Relaxed structures from a DFT study of Be on Ga's site next to P on N's site in GaN (P63mc)

They can include metastable forms and reference structures, such as a clean host or a free molecule. Learned potentials proposed many of the starting structures, and made any amorphous part.

A periodic cell (BeGa149N149P, charge +1), relaxed in r2SCAN:
300
Lattice="15.919 0 0 -7.9595 13.7863 0 0 0 15.5531" pbc="T T T"
Ga 3.046 1.821 0.012
Ga 6.339 1.835 0.012
Ga 9.552 1.835 0.001
Ga 12.758 1.83 0.003
Ga 8.007 4.598 0.006
Ga 9.571 7.341 0.001
Ga -3.171 7.366 0
Ga 0.042 7.368 0.011
Ga 3.188 7.409 0.022
Ga 6.4 7.382 0.009
Ga -4.759 10.082 0.001
Ga 1.591 10.135 0.001
Ga 4.776 10.116 0.004
Ga 7.964 10.08 0.002
Ga -6.355 12.752 0.009
Ga 6.355 12.816 0
Ga -0.008 12.882 0.001
Ga 3.183 12.877 -0.001
Ga 0.012 1.581 0.08
Ga -1.583 4.699 0.06
Ga 4.993 4.752 0.102
Be 1.843 4.99 0.274
N 11.164 4.589 1.946
N 1.64 4.68 1.919
N -3.193 12.88 1.948
N 0.006 1.794 2.006
N 6.361 1.843 1.957
N 9.552 1.841 1.952
N 12.747 1.836 1.952
N 3.163 1.854 1.95
N -1.568 4.605 1.972
N 4.785 4.607 1.966
N 7.966 4.592 1.952
N 6.376 7.35 1.956
N 9.561 7.342 1.952
N -3.171 7.351 1.951
N 0.006 7.378 1.964
N 3.199 7.383 1.971
N -4.769 10.098 1.953
N -1.594 10.125 1.95
N 1.596 10.127 1.954
N 4.785 10.115 1.955
N 7.965 10.095 1.954
N -6.362 12.839 1.961
N -0.003 12.878 1.953
N 3.187 12.873 1.951
N 6.372 12.857 1.953
Ga 0.061 3.688 2.541
Ga 1.601 0.885 2.622
Ga 4.764 0.928 2.59
Ga 7.959 0.923 2.597
Ga 11.145 0.922 2.591
Ga 14.319 0.901 2.621
Ga 3.161 3.694 2.583
Ga 6.39 3.664 2.617
Ga 9.567 3.675 2.595
Ga 12.753 3.669 2.598
Ga 7.97 6.433 2.602
Ga 11.158 6.43 2.592
Ga -1.574 6.456 2.609
Ga 1.598 6.476 2.624
Ga 4.775 6.47 2.623
Ga -3.174 9.191 2.595
Ga 0.001 9.216 2.594
Ga 3.187 9.219 2.605
Ga 6.371 9.194 2.602
Ga 9.56 9.182 2.596
Ga -4.767 11.933 2.599
Ga 7.96 11.932 2.599
Ga -1.597 11.962 2.591
Ga 1.591 11.962 2.595
Ga 4.775 11.95 2.597
N 4.776 0.924 4.54
N 7.957 0.927 4.547
N 11.142 0.923 4.542
N 0.02 3.678 4.51
N 3.19 3.682 4.534
N 9.556 3.679 4.544
N 12.744 3.676 4.542
N -1.585 6.44 4.549
N 11.149 6.432 4.542
N -3.178 9.19 4.545
N 0.001 9.207 4.545
N 9.555 9.186 4.547
N -4.77 11.942 4.547
N 4.774 11.95 4.546
N 7.96 11.94 4.548
N -1.594 11.957 4.543
N 1.591 11.958 4.546
N 1.602 0.907 4.559
N 14.323 0.912 4.56
N 6.371 3.68 4.553
N 4.78 6.439 4.556
N 7.962 6.432 4.55
N 1.597 6.453 4.566
N 3.185 9.204 4.553
N 6.368 9.188 4.551
Ga 0.005 1.84 5.166
Ga 3.189 1.842 5.18
Ga 6.365 1.838 5.193
Ga 9.552 1.84 5.187
Ga 12.732 1.837 5.184
Ga -1.576 4.594 5.165
Ga 1.597 4.604 5.175
Ga 4.778 4.599 5.188
Ga 7.966 4.596 5.195
Ga 11.15 4.596 5.183
Ga 9.558 7.35 5.188
Ga -3.181 7.354 5.186
Ga 0 7.372 5.185
Ga 3.191 7.369 5.195
Ga 6.375 7.354 5.199
Ga -4.771 10.105 5.187
Ga -1.592 10.119 5.187
Ga 1.591 10.122 5.191
Ga 4.778 10.115 5.193
Ga 7.963 10.103 5.189
Ga -6.364 12.853 5.188
Ga -3.184 12.871 5.186
Ga -0.002 12.873 5.187
Ga 3.184 12.871 5.186
Ga 6.369 12.858 5.188
N 0 1.833 7.12
N 3.186 1.838 7.126
N 6.362 1.843 7.145
N 9.548 1.84 7.139
N 12.728 1.837 7.129
N -1.592 4.598 7.12
N 1.594 4.601 7.128
N 4.778 4.6 7.136
N 7.957 4.593 7.146
N 11.14 4.596 7.133
N 6.367 7.349 7.149
N 9.552 7.348 7.139
N -3.186 7.354 7.135
N -0.004 7.368 7.129
N 3.195 7.362 7.139
N -4.775 10.106 7.138
N -1.594 10.117 7.139
N 1.591 10.115 7.143
N 4.777 10.11 7.143
N 7.96 10.102 7.139
N -6.368 12.855 7.135
N -3.186 12.871 7.138
N -0.003 12.872 7.14
N 3.182 12.869 7.138
N 6.367 12.857 7.134
Ga -0.002 3.673 7.746
Ga 1.591 6.453 7.747
Ga 1.596 0.911 7.751
Ga 4.771 0.92 7.781
Ga 7.956 0.922 7.78
Ga 11.139 0.92 7.776
Ga 14.32 0.911 7.75
Ga 3.188 3.673 7.756
Ga 6.362 3.679 7.788
Ga 9.551 3.676 7.78
Ga 12.733 3.675 7.757
Ga -1.589 6.44 7.76
Ga 4.774 6.432 7.789
Ga 7.961 6.432 7.783
Ga 11.145 6.432 7.776
Ga -3.182 9.192 7.777
Ga -0.002 9.2 7.781
Ga 3.183 9.197 7.783
Ga 6.367 9.189 7.781
Ga 9.553 9.186 7.777
Ga -4.773 11.943 7.775
Ga 4.772 11.948 7.778
Ga 7.958 11.94 7.774
Ga -1.595 11.953 7.78
Ga 1.589 11.954 7.779
N 1.6 0.9 9.7
N 4.764 0.923 9.737
N 7.95 0.925 9.734
N 11.136 0.92 9.73
N 14.308 0.902 9.698
N -0.008 3.668 9.7
N 3.186 3.668 9.705
N 9.545 3.677 9.735
N 12.724 3.67 9.709
N -1.587 6.445 9.713
N 4.766 6.424 9.75
N 7.957 6.43 9.737
N 11.146 6.43 9.73
N 1.59 6.466 9.688
N -3.182 9.19 9.729
N -0.003 9.198 9.735
N 3.18 9.194 9.736
N 6.363 9.183 9.734
N 9.552 9.183 9.729
N -4.773 11.94 9.727
N 4.768 11.944 9.729
N 7.954 11.937 9.724
N -1.598 11.954 9.734
N 1.586 11.954 9.732
N 6.352 3.681 9.75
Ga -0.006 1.8 10.29
Ga -1.61 4.605 10.307
Ga 1.598 4.627 10.261
Ga 3.165 1.838 10.363
Ga 6.357 1.837 10.373
Ga 9.546 1.837 10.369
Ga 12.733 1.834 10.355
Ga 4.75 4.587 10.388
Ga 7.953 4.594 10.372
Ga 11.142 4.592 10.365
Ga 6.364 7.347 10.37
Ga 9.553 7.348 10.368
Ga -3.181 7.354 10.362
Ga 0.005 7.359 10.369
Ga 3.173 7.359 10.374
Ga -4.775 10.103 10.365
Ga -1.594 10.116 10.37
Ga 1.588 10.117 10.37
Ga 4.773 10.108 10.368
Ga 7.959 10.1 10.365
Ga -6.37 12.851 10.354
Ga -3.191 12.87 10.372
Ga -0.006 12.871 10.37
Ga 3.18 12.868 10.367
Ga 6.363 12.857 10.359
N -0.011 1.781 12.226
N 1.588 4.663 12.173
N 6.347 1.841 12.331
N 9.544 1.837 12.324
N 12.738 1.836 12.315
N 3.139 1.851 12.333
N -1.611 4.608 12.261
N 7.943 4.588 12.332
N 11.149 4.587 12.325
N -3.176 7.349 12.317
N 6.36 7.338 12.328
N 9.554 7.339 12.324
N 0.013 7.359 12.332
N 3.173 7.358 12.335
N -4.774 10.097 12.318
N -1.594 10.12 12.325
N 1.589 10.12 12.324
N 4.774 10.106 12.321
N 7.958 10.089 12.318
N -6.373 12.836 12.305
N -3.198 12.882 12.329
N -0.008 12.876 12.324
N 3.181 12.871 12.322
N 6.365 12.851 12.314
N 4.711 4.574 12.383
Ga 0.009 3.667 12.666
Ga 1.562 0.877 12.945
Ga 14.328 0.904 12.937
Ga 3.048 3.695 12.94
Ga 12.754 3.673 12.943
Ga -1.578 6.436 12.943
Ga 4.741 0.938 12.961
Ga 7.947 0.925 12.961
Ga 11.143 0.922 12.957
Ga 6.341 3.675 12.95
Ga 9.552 3.673 12.952
Ga 1.592 6.426 13.004
Ga 4.759 6.437 12.951
Ga 7.96 6.429 12.958
Ga 11.153 6.429 12.955
Ga -3.178 9.188 12.955
Ga 0 9.201 12.964
Ga 3.178 9.2 12.959
Ga 6.362 9.184 12.953
Ga 9.555 9.18 12.958
Ga -4.778 11.933 12.954
Ga 4.77 11.944 12.954
Ga 7.954 11.926 12.952
Ga -1.601 11.961 12.961
Ga 1.586 11.958 12.959
P 0.539 3.608 14.846
N 1.593 0.747 14.901
N 7.939 0.94 14.917
N 11.152 0.935 14.913
N 14.312 0.865 14.902
N 4.707 0.988 14.921
N 2.422 3.648 14.893
N 6.356 3.681 14.916
N 9.58 3.675 14.91
N 12.83 3.681 14.91
N 7.966 6.427 14.917
N 11.167 6.425 14.912
N -1.565 6.468 14.903
N 4.774 6.46 14.917
N -3.167 9.186 14.908
N 0.006 9.208 14.918
N 3.186 9.219 14.913
N 6.362 9.187 14.909
N 9.561 9.172 14.913
N -4.753 11.904 14.907
N 4.761 11.94 14.908
N 7.947 11.901 14.909
N -1.606 11.977 14.915
N 1.585 11.971 14.913
N 1.642 6.431 14.98
Ga -3.207 12.889 15.549
Ga 11.183 4.592 15.55
Ga -1.59 10.127 15.551

A periodic cell (BeGa149N149P, net moment 1 μB), relaxed in r2SCAN:
300
Lattice="15.919 0 0 -7.9595 13.7863 0 0 0 15.5531" pbc="T T T"
Ga 3.183 1.838 0
Ga 6.365 1.838 0
Ga 9.54 1.803 0.004
Ga 12.76 1.793 0.005
Ga -1.616 4.643 0.003
Ga 1.587 4.596 0
Ga 4.774 4.594 0
Ga 7.967 4.6 0.007
Ga 0.004 7.361 0.003
Ga 3.173 7.355 0.002
Ga 6.331 7.361 0.004
Ga -4.748 10.066 0.003
Ga -1.583 10.11 0.003
Ga 1.595 10.112 0.002
Ga 4.768 10.113 0.001
Ga 7.933 10.155 0.005
Ga -3.187 12.863 0
Ga -0.004 12.857 0.002
Ga 3.182 12.86 0.001
Ga 6.368 12.868 0.002
Ga 11.175 4.398 0.087
Ga 9.395 7.479 0.087
Be -2.836 7.554 0.15
N -3.139 7.379 1.856
N 0 1.838 1.952
N 3.185 1.839 1.954
N 6.367 1.838 1.953
N 9.548 1.831 1.957
N 12.74 1.825 1.959
N -1.594 4.594 1.957
N 1.594 4.596 1.952
N 4.775 4.596 1.953
N 7.962 4.597 1.959
N 11.147 4.551 2.015
N 0.009 7.356 1.955
N 3.182 7.354 1.953
N 6.359 7.354 1.957
N 9.515 7.379 2.015
N -4.779 10.11 1.957
N -1.585 10.117 1.955
N 1.594 10.112 1.954
N 4.772 10.111 1.955
N 7.95 10.121 1.959
N -6.368 12.868 1.952
N -3.183 12.869 1.952
N 0 12.865 1.953
N 3.182 12.864 1.955
N 6.366 12.866 1.956
Ga 11.173 6.451 2.523
Ga 1.592 0.92 2.591
Ga 4.775 0.919 2.593
Ga 7.955 0.914 2.596
Ga 11.144 0.914 2.596
Ga 14.333 0.915 2.598
Ga 0.001 3.678 2.587
Ga 3.183 3.676 2.593
Ga 6.365 3.675 2.592
Ga 9.539 3.664 2.619
Ga 12.755 3.657 2.618
Ga -1.598 6.439 2.573
Ga 1.592 6.432 2.594
Ga 4.769 6.433 2.596
Ga 7.942 6.43 2.619
Ga -3.183 9.184 2.573
Ga 0.002 9.193 2.592
Ga 3.182 9.191 2.595
Ga 6.363 9.194 2.596
Ga 9.544 9.218 2.618
Ga -4.775 11.949 2.587
Ga 1.591 11.947 2.595
Ga 4.775 11.948 2.595
Ga -1.593 11.95 2.594
Ga 7.958 11.956 2.598
N 1.592 0.92 4.545
N 4.775 0.92 4.546
N 7.957 0.917 4.547
N 11.143 0.917 4.548
N 14.33 0.918 4.549
N 0.004 3.675 4.541
N 3.184 3.676 4.546
N 6.364 3.675 4.545
N -1.591 6.434 4.533
N 1.593 6.432 4.545
N 4.773 6.433 4.547
N 11.151 6.439 4.503
N -3.183 9.192 4.533
N 0.002 9.193 4.542
N 3.183 9.191 4.548
N 6.365 9.192 4.548
N 1.591 11.948 4.548
N 4.776 11.949 4.548
N -4.775 11.953 4.541
N -1.593 11.951 4.545
N 7.959 11.952 4.549
N 9.544 3.672 4.563
N 12.744 3.669 4.561
N 7.951 6.43 4.563
N 9.548 9.203 4.561
Ga 0.002 1.84 5.186
Ga 3.183 1.838 5.185
Ga 6.366 1.837 5.186
Ga 9.55 1.832 5.189
Ga 12.737 1.831 5.19
Ga -1.584 4.597 5.177
Ga 1.592 4.595 5.185
Ga 4.774 4.595 5.186
Ga 7.952 4.591 5.191
Ga 11.146 4.603 5.164
Ga -3.184 7.353 5.167
Ga 0 7.354 5.175
Ga 3.181 7.353 5.187
Ga 6.361 7.356 5.189
Ga 9.559 7.352 5.164
Ga -4.771 10.116 5.177
Ga -1.591 10.11 5.175
Ga 1.591 10.11 5.186
Ga 4.774 10.111 5.187
Ga 7.954 10.115 5.19
Ga -6.366 12.869 5.186
Ga -3.185 12.868 5.185
Ga -0.002 12.866 5.187
Ga 3.183 12.866 5.187
Ga 6.368 12.868 5.188
N 0.001 1.839 7.14
N 3.184 1.839 7.139
N 6.367 1.838 7.14
N 9.551 1.832 7.138
N 12.736 1.833 7.139
N -1.585 4.594 7.126
N 1.592 4.596 7.139
N 4.775 4.595 7.14
N 7.953 4.592 7.137
N 11.144 4.595 7.123
N -3.181 7.355 7.123
N 0.005 7.356 7.127
N 3.183 7.353 7.14
N 6.361 7.356 7.138
N 9.551 7.354 7.123
N -4.774 10.117 7.126
N -1.587 10.113 7.127
N 1.591 10.11 7.139
N 4.774 10.111 7.139
N 7.955 10.114 7.139
N -6.367 12.868 7.14
N -3.184 12.868 7.139
N -0.001 12.867 7.14
N 3.183 12.866 7.139
N 6.367 12.867 7.14
Ga 1.592 0.92 7.779
Ga 4.775 0.919 7.778
Ga 7.958 0.918 7.779
Ga 11.143 0.917 7.778
Ga 14.329 0.919 7.779
Ga 0 3.677 7.78
Ga 3.183 3.677 7.778
Ga 6.364 3.675 7.78
Ga 9.549 3.674 7.759
Ga 12.742 3.676 7.758
Ga -1.584 6.431 7.754
Ga 1.59 6.435 7.777
Ga 4.773 6.433 7.779
Ga 7.955 6.433 7.759
Ga 11.144 6.435 7.756
Ga -3.182 9.2 7.754
Ga -0.002 9.19 7.775
Ga 3.183 9.191 7.778
Ga 6.365 9.193 7.778
Ga 9.554 9.198 7.758
Ga -4.775 11.949 7.78
Ga -1.592 11.947 7.777
Ga 1.591 11.948 7.778
Ga 4.775 11.948 7.778
Ga 7.96 11.951 7.779
N 1.592 0.92 9.733
N 4.775 0.919 9.732
N 7.957 0.917 9.732
N 11.143 0.919 9.73
N 14.33 0.919 9.731
N -0.002 3.678 9.735
N 3.183 3.677 9.732
N 6.366 3.676 9.733
N 9.542 3.669 9.71
N 12.749 3.671 9.71
N -1.576 6.427 9.699
N 1.591 6.435 9.731
N 4.773 6.433 9.732
N 7.948 6.43 9.71
N 11.144 6.435 9.712
N -3.181 9.209 9.699
N -0.003 9.19 9.73
N 3.183 9.191 9.73
N 6.367 9.192 9.73
N 9.554 9.206 9.71
N -4.775 11.946 9.735
N -1.592 11.947 9.731
N 1.592 11.948 9.73
N 4.775 11.948 9.73
N 7.96 11.952 9.731
Ga 11.146 4.574 10.313
Ga -3.156 7.369 10.298
Ga 9.534 7.366 10.313
Ga 0.001 1.841 10.372
Ga 3.183 1.838 10.371
Ga 6.366 1.838 10.371
Ga 9.55 1.836 10.366
Ga 12.738 1.837 10.364
Ga -1.593 4.604 10.374
Ga 1.59 4.596 10.371
Ga 4.774 4.595 10.371
Ga 7.96 4.596 10.362
Ga -0.003 7.351 10.373
Ga 3.181 7.353 10.369
Ga 6.364 7.353 10.366
Ga -4.769 10.105 10.374
Ga -1.595 10.109 10.373
Ga 1.59 10.109 10.367
Ga 4.775 10.111 10.369
Ga 7.96 10.113 10.364
Ga -6.366 12.867 10.372
Ga -3.184 12.866 10.371
Ga -0.001 12.865 10.369
Ga 3.183 12.867 10.369
Ga 6.367 12.868 10.368
N -3.142 7.378 12.22
N 0 1.844 12.326
N 3.184 1.839 12.323
N 6.367 1.84 12.324
N 9.551 1.836 12.321
N 12.737 1.835 12.317
N -1.6 4.615 12.336
N 1.59 4.596 12.324
N 4.776 4.595 12.324
N 7.965 4.599 12.322
N 11.145 4.563 12.256
N -0.007 7.352 12.329
N 3.18 7.353 12.322
N 6.365 7.354 12.321
N 9.524 7.371 12.256
N -4.764 10.094 12.336
N -1.597 10.106 12.329
N 1.592 10.111 12.32
N 4.774 10.111 12.322
N 7.957 10.114 12.317
N -6.363 12.865 12.326
N -3.185 12.866 12.324
N -0.002 12.865 12.322
N 3.183 12.866 12.322
N 6.367 12.867 12.319
Ga 11.165 6.447 12.709
Ga 1.592 0.92 12.963
Ga 4.774 0.918 12.962
Ga 7.958 0.916 12.957
Ga 11.145 0.918 12.959
Ga 14.329 0.918 12.958
Ga -0.008 3.686 12.967
Ga 3.182 3.677 12.962
Ga 6.37 3.678 12.962
Ga 9.559 3.677 12.952
Ga 12.734 3.673 12.958
Ga 1.586 6.435 12.959
Ga 4.772 6.434 12.957
Ga 7.964 6.441 12.952
Ga -1.616 6.46 12.999
Ga -3.173 9.158 12.999
Ga 0.001 9.192 12.96
Ga 3.182 9.191 12.959
Ga 6.367 9.194 12.959
Ga 9.547 9.192 12.958
Ga -4.772 11.937 12.967
Ga -1.595 11.943 12.959
Ga 1.591 11.947 12.959
Ga 4.776 11.949 12.96
Ga 7.959 11.951 12.958
N 1.594 0.921 14.916
N 4.775 0.918 14.915
N 7.949 0.906 14.912
N 11.145 0.909 14.916
N 14.344 0.903 14.909
N 9.541 3.641 14.914
N 12.773 3.606 14.913
N -0.015 3.696 14.92
N 3.182 3.677 14.915
N 6.373 3.68 14.917
N 1.586 6.433 14.912
N 4.759 6.432 14.912
N 7.923 6.443 14.914
P 11.277 6.511 14.938
N 0.01 9.197 14.914
N 3.182 9.191 14.913
N 6.359 9.198 14.916
N 9.509 9.259 14.913
N -4.767 11.926 14.92
N -1.595 11.944 14.912
N 1.59 11.947 14.913
N 4.775 11.948 14.915
N 7.954 11.971 14.909
N -1.651 6.512 14.963
N -3.146 9.101 14.963
Ga -0.001 1.848 15.551
Ga -6.36 12.862 15.551

A periodic cell (BeGa149N149P, charge -1), relaxed in r2SCAN:
300
Lattice="15.919 0 0 -7.9595 13.7863 0 0 0 15.5531" pbc="T T T"
Ga 3.181 1.837 0
Ga 6.363 1.834 -0.001
Ga 9.534 1.801 0.002
Ga 12.756 1.806 0.003
Ga 4.77 4.594 -0.001
Ga 7.963 4.598 -0.001
Ga 0.002 7.361 0.002
Ga 3.173 7.355 0.002
Ga 6.327 7.357 0.002
Ga -1.584 10.109 0.002
Ga 1.598 10.114 0.002
Ga 4.772 10.114 0.001
Ga 7.942 10.144 0.003
Ga -0.004 12.858 0.002
Ga 3.185 12.863 0.001
Ga 6.37 12.869 0.002
Ga 11.143 4.431 0.058
Ga 9.408 7.435 0.058
Be -2.926 7.502 0.11
N -3.125 7.387 1.892
N 0.001 1.84 1.953
N 3.184 1.839 1.955
N 6.367 1.837 1.954
N 9.548 1.83 1.958
N 12.741 1.827 1.958
N -1.593 4.6 1.958
N 1.594 4.597 1.954
N 4.774 4.596 1.954
N 7.959 4.595 1.956
N 11.143 4.552 2.007
N 0.022 7.361 1.961
N 3.187 7.356 1.956
N 6.358 7.354 1.958
N 9.513 7.375 2.007
N -4.773 10.107 1.958
N -1.574 10.126 1.961
N 1.601 10.116 1.957
N 4.776 10.113 1.956
N 7.952 10.121 1.958
N -6.366 12.868 1.953
N -3.181 12.869 1.954
N 0.004 12.869 1.956
N 3.186 12.867 1.956
N 6.368 12.868 1.957
Ga 11.187 6.459 2.501
Ga 1.592 0.92 2.59
Ga 4.774 0.917 2.591
Ga 7.957 0.916 2.595
Ga 11.145 0.919 2.593
Ga 14.332 0.918 2.595
Ga -0.004 3.683 2.584
Ga 3.181 3.677 2.591
Ga 6.366 3.676 2.588
Ga 9.543 3.668 2.611
Ga 12.75 3.668 2.606
Ga 1.594 6.436 2.594
Ga 4.771 6.434 2.595
Ga 7.948 6.431 2.611
Ga -1.595 6.454 2.571
Ga -3.168 9.178 2.571
Ga 0.006 9.195 2.591
Ga 3.186 9.192 2.595
Ga 6.368 9.193 2.593
Ga 9.551 9.209 2.606
Ga -4.772 11.942 2.584
Ga -1.589 11.95 2.594
Ga 1.594 11.95 2.595
Ga 4.777 11.95 2.594
Ga 7.961 11.954 2.595
N 1.593 0.92 4.546
N 4.775 0.92 4.547
N 7.957 0.918 4.549
N 11.144 0.918 4.548
N 14.331 0.918 4.549
N 0.005 3.675 4.541
N 3.184 3.676 4.547
N 6.363 3.674 4.544
N -1.583 6.434 4.54
N 1.597 6.433 4.548
N 4.774 6.433 4.549
N 11.152 6.439 4.5
N -3.179 9.199 4.54
N 0.006 9.195 4.546
N 3.186 9.192 4.549
N 6.367 9.193 4.548
N 4.777 11.949 4.549
N -4.775 11.954 4.541
N -1.591 11.954 4.548
N 1.593 11.95 4.549
N 7.96 11.952 4.549
N 9.543 3.672 4.559
N 12.744 3.67 4.556
N 7.951 6.43 4.559
N 9.55 9.203 4.556
Ga 0.002 1.841 5.184
Ga 3.183 1.838 5.185
Ga 6.366 1.838 5.185
Ga 9.551 1.834 5.186
Ga 12.737 1.836 5.186
Ga -1.585 4.6 5.174
Ga 1.592 4.596 5.185
Ga 4.774 4.595 5.185
Ga 7.953 4.592 5.186
Ga 11.147 4.607 5.156
Ga -3.182 7.354 5.158
Ga 0.002 7.355 5.176
Ga 3.183 7.353 5.187
Ga 6.364 7.355 5.186
Ga 9.563 7.35 5.156
Ga -4.768 10.115 5.174
Ga -1.59 10.111 5.176
Ga 1.593 10.111 5.187
Ga 4.776 10.111 5.186
Ga 7.958 10.114 5.186
Ga -6.364 12.868 5.184
Ga -3.184 12.868 5.185
Ga 0 12.867 5.187
Ga 3.185 12.868 5.186
Ga 6.369 12.869 5.187
N 0.001 1.84 7.14
N 3.183 1.838 7.14
N 6.366 1.838 7.139
N 9.551 1.832 7.136
N 12.736 1.833 7.137
N -1.585 4.594 7.126
N 1.592 4.596 7.14
N 4.774 4.595 7.139
N 7.952 4.592 7.134
N 11.144 4.595 7.119
N -3.181 7.355 7.119
N 0.006 7.357 7.13
N 3.183 7.354 7.141
N 6.361 7.356 7.136
N 9.55 7.354 7.119
N -4.774 10.117 7.126
N -1.586 10.114 7.13
N 1.593 10.111 7.14
N 4.775 10.111 7.139
N 7.955 10.114 7.137
N -6.366 12.868 7.14
N -3.184 12.867 7.14
N 0 12.867 7.141
N 3.184 12.867 7.139
N 6.368 12.868 7.14
Ga 1.591 0.919 7.78
Ga 4.775 0.918 7.78
Ga 7.958 0.918 7.779
Ga 11.144 0.919 7.777
Ga 14.329 0.92 7.779
Ga -0.002 3.679 7.781
Ga 3.182 3.677 7.78
Ga 6.365 3.675 7.78
Ga 9.549 3.675 7.757
Ga 12.741 3.678 7.757
Ga -1.586 6.433 7.755
Ga 1.589 6.435 7.779
Ga 4.773 6.434 7.779
Ga 7.957 6.433 7.757
Ga 11.145 6.435 7.752
Ga -3.182 9.197 7.755
Ga -0.001 9.191 7.777
Ga 3.183 9.192 7.779
Ga 6.367 9.192 7.777
Ga 9.555 9.196 7.757
Ga -4.775 11.946 7.781
Ga -1.592 11.946 7.779
Ga 1.592 11.948 7.779
Ga 4.776 11.949 7.778
Ga 7.961 11.95 7.779
N 1.591 0.919 9.733
N 4.774 0.917 9.732
N 7.956 0.916 9.731
N 11.143 0.919 9.729
N 14.329 0.919 9.73
N -0.004 3.679 9.735
N 3.181 3.676 9.732
N 6.364 3.675 9.732
N 9.539 3.668 9.705
N 12.748 3.671 9.707
N -1.579 6.429 9.699
N 1.59 6.434 9.732
N 4.771 6.433 9.731
N 7.945 6.428 9.705
N 11.142 6.433 9.705
N -3.182 9.206 9.699
N -0.002 9.19 9.73
N 3.183 9.192 9.731
N 6.367 9.192 9.729
N 9.553 9.205 9.707
N -4.776 11.944 9.735
N -1.593 11.946 9.732
N 1.592 11.948 9.731
N 4.776 11.949 9.73
N 7.96 11.951 9.73
Ga 11.143 4.576 10.315
Ga -3.162 7.366 10.313
Ga 9.534 7.363 10.315
Ga -0.001 1.842 10.374
Ga 3.182 1.838 10.373
Ga 6.365 1.837 10.372
Ga 9.549 1.837 10.366
Ga 12.737 1.84 10.366
Ga -1.597 4.607 10.377
Ga 1.588 4.597 10.374
Ga 4.773 4.595 10.372
Ga 7.96 4.596 10.363
Ga -0.007 7.351 10.378
Ga 3.179 7.353 10.371
Ga 6.365 7.352 10.366
Ga -4.769 10.101 10.377
Ga -1.597 10.106 10.378
Ga 1.589 10.109 10.371
Ga 4.775 10.11 10.371
Ga 7.962 10.111 10.366
Ga -6.365 12.865 10.374
Ga -3.185 12.864 10.374
Ga -0.002 12.864 10.371
Ga 3.183 12.868 10.371
Ga 6.368 12.868 10.37
N 11.138 4.555 12.247
N -3.153 7.371 12.228
N 9.513 7.369 12.247
N -0.001 1.844 12.327
N 3.182 1.838 12.324
N 6.365 1.837 12.324
N 9.547 1.831 12.318
N 12.736 1.835 12.317
N -1.603 4.615 12.334
N 1.587 4.597 12.325
N 4.773 4.594 12.324
N 7.96 4.596 12.319
N -0.008 7.353 12.328
N 3.179 7.354 12.321
N 6.359 7.353 12.318
N -4.765 10.091 12.334
N -1.596 10.104 12.328
N 1.593 10.111 12.321
N 4.774 10.111 12.322
N 7.957 10.113 12.317
N -6.363 12.864 12.327
N -3.186 12.863 12.325
N -0.002 12.863 12.321
N 3.184 12.866 12.322
N 6.367 12.868 12.32
Ga 11.144 6.435 12.756
Ga 1.59 0.919 12.966
Ga 4.773 0.914 12.964
Ga 7.957 0.914 12.96
Ga 11.144 0.92 12.96
Ga 14.327 0.92 12.96
Ga -0.014 3.689 12.971
Ga 3.178 3.677 12.964
Ga 6.368 3.677 12.964
Ga 9.557 3.675 12.956
Ga 12.726 3.679 12.962
Ga 1.582 6.437 12.965
Ga 4.769 6.435 12.96
Ga 7.961 6.44 12.956
Ga -1.623 6.463 13.017
Ga -3.174 9.15 13.017
Ga -0.001 9.191 12.967
Ga 3.182 9.191 12.962
Ga 6.368 9.191 12.96
Ga 9.549 9.183 12.962
Ga -4.772 11.93 12.971
Ga -1.594 11.938 12.965
Ga 1.591 11.947 12.962
Ga 4.776 11.949 12.962
Ga 7.96 11.948 12.96
N 1.591 0.919 14.918
N 4.771 0.915 14.916
N 7.945 0.901 14.912
N 11.144 0.909 14.916
N 14.341 0.905 14.911
N 9.521 3.618 14.911
N 12.764 3.613 14.912
N -0.018 3.694 14.922
N 3.177 3.675 14.916
N 6.363 3.674 14.917
N 1.598 6.436 14.915
N 4.752 6.431 14.912
N 7.893 6.437 14.911
N 0.022 9.204 14.917
N 3.187 9.193 14.915
N 6.359 9.197 14.916
N 9.51 9.248 14.912
N -4.769 11.925 14.922
N 4.777 11.95 14.915
N -1.587 11.953 14.915
N 1.595 11.951 14.915
N 7.954 11.968 14.911
N -1.607 6.514 14.965
P 11.301 6.525 14.956
N -3.122 9.139 14.965
Ga -0.003 1.852 15.551
Ga 1.582 4.601 15.551
Ga -1.626 4.661 15.551
Ga -4.736 10.049 15.551
Ga -6.358 12.858 15.551
Ga -3.185 12.856 15.551
